First-principles data

crystal, space group, method, result
SnOF2, P21, r2SCAN meta-GGA, hole mass 4° off the c-axis 2.7 m0; valence-band hole effective mass at an angle of 4° to the reciprocal axis a* 18 m0; mh* (∥ b) 29 m0
Ti₅Pd₄Cu, Pmmm, r2SCAN meta-GGA, compression modulus 157 GPa
La₂CuCdAs₂O₂, P-4m2, r2SCAN meta-GGA, NN La–O separation 2.38 Å; NN Cd–As separation 2.63 Å; NN Cu–As separation 2.63 Å
W₃MoTe₆Se₂, P3m1, r2SCAN+rVV10, electron DOS mass mde 0.94 m0; effective conduction band density of states (300 K) 2.3e+19 per cm³; spacing of the two lowest CBs 0.72 eV; effective mass of holes 0.77 m0; valence band DOS mass 1.2 m0; Nv at 300 K 3.4e+19 per cm³
Sr₃Bi₂, R-3, HSE06 hybrid DFT, computed energy gap 0.00 eV
YHfSn, P4/nmm, r2SCAN meta-GGA, Bader partial charge averaged over Y sites 1.58 e; Bader partial charge averaged over Hf sites 0.47 e; Bader partial charge averaged over Sn sites -2.04 e
SrCaFe₂O₅, Pna2₁, r2SCAN+U, spacing between the uppermost valence band and the next one of like spin 0.00 eV
CoMnAlO₄, P4₁22, r2SCAN+U, electron DOS mass mde 4.3 m0; effective conduction band density of states (300 K) 2.2e+20 per cm³; spacing of the two lowest conduction bands in the spin channel of the CBM 0.00 eV; effective mass of holes 7.2 m0; valence band DOS mass 6.4 m0; Nv at 300 K 4.1e+20 per cm³